Computed values

We ran HISS on a 2D sheet of WMoS2Te2 (P2/m) (3 layers) (remark: doubtful) and found that its CBM depth below vacuum is 3.27 eV.
When a sheet of 2H-CdI2 (P-3m1) (4 layers) is calculated with LDA+SOC, the CBM depth below vacuum is 4.24 eV.